Calculated properties

crystal	space group	system	functional	refractive index at 589 nm, if that lies below the direct gap	birefringence at 589 nm, if that lies below the direct gap
MgInGaO4	R3m	gap: HSE06, wavelength: 589, thickness: 500	r2SCAN with independent particles and HSE06's gap, at 589 nm	1.89	0.027
BaSb<sub>2</sub>O<sub>6</sub> (barium antimonate)	#162	gap: HSE06, wavelength: 589, thickness: 500	r2SCAN with independent particles and HSE06's gap, at 589 nm	1.80	0.031
Gd<sub>11</sub>Al<sub>20</sub>SbO<sub>48</sub>	#22	gap: HSE06, wavelength: 589, thickness: 500	r2SCAN with independent particles and HSE06's gap, at 589 nm	1.90	0.003
Re3Se4Br	P21/c	gap: G0W0, wavelength: 589, thickness: 500	r2SCAN+rVV10 with independent particles and G0W0's gap, at 589 nm	3.41	0.284
BaHfN<sub>2</sub>	#129	gap: HSE06, wavelength: 589, thickness: 500	r2SCAN+rVV10 with independent particles and HSE06's gap, at 589 nm	2.72	0.067
Mg2Mn2Ta2O9	P-3c1	gap: HSE06, wavelength: 589, thickness: 500	r2SCAN with independent particles and HSE06's gap, at 589 nm	2.05	0.061
hexagonal perovskite Ba<sub>5</sub>Nb<sub>4</sub>O<sub>15</sub>	-	gap: HSE06, wavelength: 589, thickness: 500	r2SCAN with independent particles and HSE06's gap, at 589 nm	2.19	0.107
Cu<sub>2</sub>MgSiS<sub>4</sub>	#31	gap: HSE06, wavelength: 589, thickness: 500	r2SCAN with independent particles and HSE06's gap, at 589 nm	2.50	0.070